DFT-r2SCAN predicts that Ti₃MnPt₁₂ in P4/mmm, #123 has an average volume per atom of 15 Å^3/atom.
r²SCAN+rVV10 gives Li₃CuAt₄ in I4̄2m, #121 an average volume per atom of 34 Å^3/atom.